In3Al2As2Sb3 (100) surface (Imm2), 8.9 Å thick film; rev-vdW-DF2 (remark: doubtful: it includes the strain energy of another functional's geometry); surface formation energy: 0.55 J/m²
CrFeCoSi (110) surface (F-43m), 4.0 Å thick film; revPBE; magnetization M: 1.63 μB/atom
ZrTi3Si8 (Amm2), neutral Si vacancy (next to 2 Si, 4 Ti and 2 Zr), 36-atom cell, from the pure elements; PET-OMAD-S (machine-learned potential); E_f: 1.24 eV
corundum-type In2O3 (0001) surface (R-3c), 7.4 Å thick film; PBE0@PBE; computed energy gap: 3.56 eV [experiment: bulk In2O3 (corundum (α), R-3c): optical gap 3.7 eV]
BN (110) surface (F-43m), 14.0 Å thick film; PET-OMAD-S (machine-learned potential); surface formation energy: 3.05 J/m²
rutile (TiO2), (100) facet, 11.5 Å thick film; r²SCAN+rVV10; electron affinity (EA): 5.53 eV [experiment: TiO2 (rutile, P42/mnm): electron affinity 3.9 eV (approximate)]
w-AlN; r²SCAN+D3(BJ); C44: 123.9 GPa; Poisson's ratio (Hill): 0.243; longitudinal sound speed in the polycrystalline material: 10.89 km/s; isotropic aggregate V_S: 6.350 km/s; θ_D from elastic constants: 963.6 K [experiment: C44 124.6 GPa (single crystal, ultrasonic pulse-echo), Poisson's ratio 0.25 (ceramic, 298 K), longitudinal speed of sound 11 km/s, transverse speed of sound 6.333 km/s (wurtzite), Debye temperature 1150 K (298 K)]
LaTi2BiO6 (R32), chlorine atom occupying an oxygen lattice site (ClO) (3-fold site), 1/18 substitution; GGA-PBEsol; N(E) within ~0.4 eV of E_F: 0.445 states/eV per atom
YSeH (11-20) surface (P-6m2), 9.5 Å thick film; PW91; electron affinity (EA): 3.16 eV
Cd2SnGeO6 (R3), neutral tin vacancy (VSn), 40-atom supercell; r²SCAN; average outward displacement of the defect's nearest neighbors: 0.129 Å; maximum change in position of a host atom: 0.863 Å
ZrTiO4 (C2/m); GGA-PBEsol; minimum distance between any two atoms: 1.820 Å
GaAlS3 (C2/m), neutral Ga-on-Al antisite, 30-atom cell; GGA-PBE; average outward displacement of the defect's nearest neighbors: 0.038 Å; maximum change in position of a host atom: 0.263 Å
CoNiGeSi (P21); LDA; N(E) within ~0.2 eV of E_F: 0.477 states/eV per atom
GeSi2 (P3m1), (11-20) surface, 7.9 Å film, hydrogen-capped; LDA; ionization potential (IP): 4.79 eV
CaHgF4 (010) surface (Cmmm), 11.1 Å thick film; HSE06@PBE; electron affinity (EA): 4.71 eV
NbAs2 (100) surface (C2/m), 12.3 Å thick film; LDA (remark: doubtful: it includes the strain energy of another functional's geometry); surface formation energy: 1.74 J/m²
Sr2CaMgF8 (I4/mmm); GGA-PBE (remark: doubtful: it includes the strain energy of another functional's geometry); mixing enthalpy with respect to P4/mmm SrCaF4 and P4/mmm SrMgF4: 3.503 meV/atom
GeGa2Te4 (R3m); LDA (remark: doubtful); N(E) within ~0.2 eV of E_F: 0.301 states/eV per atom
PdCo2 (10-10) surface (P6_3/mmc), 10.9 Å thick film; GGA-PBE; surface formation energy: 1.85 J/m²
cubic Laves phase TaCo2, palladium atom occupying a cobalt lattice site (PdCo), 1/16 substitution; GGA-PBE; unit-cell parameter a: 6.767 Å; average of the 6 shortest interatomic distances from the doping site: 2.468 Å; ΔV/V (per-atom volumes): 1.850 %
hexagonal Na3Bi (0001) surface (P6_3/mmc), 5.6 Å thick film; r²SCAN+rVV10+SOC (remark: doubtful: it includes the strain energy of another functional's geometry); surface formation energy: 0.40 J/m²
PbGe3 (P3m1); PET-MAD-S 1.6 (machine-learned potential); volume per atom: 27.6 A^3/atom
YScInN3 (110) surface (I4mm), 4.7 Å thick film; GGA-PBEsol; surface formation energy: 0.99 J/m²
TaNbP2 (Pc), neutral P vacancy (site 1 of 2), 32-atom cell, from the pure elements; PET-OMAD-S+D3(BJ) (machine-learned potential); E_f: 4.71 eV
Cd2Zn4Se3Te3 (P3m1), neutral zinc vacancy (VZn) (site 1 of 4), 36-site supercell, all Δμ = 0 relative to the elemental phases; GGA-PBEsol; E_f: 2.17 eV
rock-salt SnAs (Fm-3m), (110) surface, 10.1 Å film; GGA-PBEsol; surface formation energy: 0.70 J/m²
WAsBr, 2D sheet, biaxial strain ε_∥ = +2%; HSE06; computed widest DOS gap near the Fermi level E_F: 1.487 eV; computed E_LUMO − E_HOMO: 1.487 eV
Nb2CN (11-20) surface (R-3m), 7.9 Å thick film; GGA-PBEsol; N(E) within ~0.2 eV of E_F: 0.396 states/eV per atom
orthorhombic MgGeN2 (Pna21), (100) surface, 11.1 Å film; GGA-PBE; average nearest-neighbor distance ⟨d_NN⟩: 1.881 Å; slab thickness d between the centres of the outermost atoms: 9.448 Å; minimum distance between any two atoms: 1.769 Å
TiTaGe2 (010) surface (Amm2), 8.9 Å thick film; GGA-PBE; vacuum work function: 3.78 eV
CoNiSi (100) surface (Pnma), 4.9 Å thick film; GGA-PBEsol; computed energy gap: 0.00 eV
GaVC2 (P6_3mc); GGA-PBEsol (remark: doubtful); formation enthalpy: 0.46 eV per atom